Computed values

1. C10H12Br7Mo3S8 in P-1: r2SCAN+rVV10 occupation n_4d per Mo atom 5.1, occupied Mo 4d band center relative to the valence band maximum -2.52 eV, occupation n_2p per C atom 3.2, occupation n_1s per H atom 0.6, occupied H 1s band center relative to the valence band maximum -6.01 eV, occupation n_3p per S atom 3.9
2. GaIrV6 in Amm2: r²SCAN occupation n_3d per V atom 4.0, centroid of the occupied V 3d PDOS (EF = 0) -1.68 eV, occupation n_5d per Ir atom 7.8, centroid of the occupied Ir 5d PDOS (EF = 0) -4.13 eV, occupation n_4s per Ga atom 1.2, centroid of the occupied Ga 4s PDOS (EF = 0) -7.57 eV